Calculated properties

IGZO (#160), iron-for-indium substitution, RTA at 300 K, ordered configuration, 1×10²⁰ cm⁻³ defects in the +2 charge state with 3 unpaired electrons each, without scattering by free carriers by r2SCAN + T-matrix and Boltzmann transport (remark: this method missed its lab check on dopants that give free carriers; the defect's scattering is probably a little low; leaves out scattering by the defect's spin or reorientation; the change in the bonds probably reaches beyond the atoms calculated; the real, disordered material conducts heat much less well) -> vibrational frequency below which modes carry 50% of the phonon heat flux 1.4 THz, phonon mean free path at 50% cumulative thermal conductivity 270 nm